DFT results

Calculations on elpasolite Rb2NaScF6 with DFT (PBEsol) yield an E_f of -3.32 eV per atom.

With DFT (PBE), we obtain for HfZr2TiO8 in P-4m2 a length of lattice vector a of 3.566 Å, a c lattice constant of 10.55 Å, a mass density of 6.648 g/cm³, an average nearest-neighbor distance ⟨dNN⟩ of 2.031 Å, a shortest Zr–X distance (X in the first shell) of 2.041 Å and a longest Zr–neighbour distance in the first coordination sphere of 2.051 Å.